PBEsol ΔSCF on r2SCAN+rVV10 geometries gives a surface Al atom (bonded to 6 Ni and 2 Al, and to C and Al of the adsorbate; 0.3 Å above the adsorbate-free surface's top heavy atom) beside intact adsorbed AlMe3 on clean (110)-oriented NiAl surface (adsorbate coverage of 1.08 per nm²) (remark: its lab check passed, but had no case like this) an Al 2p3/2 BE shift from the substrate signal of 0.27 eV.
PBEsol ΔSCF on r2SCAN+rVV10 geometries gives a surface Al atom (bonded to 3 N, and to C of the adsorbate; level with the adsorbate-free surface's top heavy atom; one of 2 alike) beside intact adsorbed RuCp2 on bare AlN(10-10) (coverage 1.08 per nm²) (remark: its lab check passed, but had no case like this; partly dissociated, with a bond stretched by over 18%) an Al 2p3/2 BE shift from the substrate signal of 0.38 eV.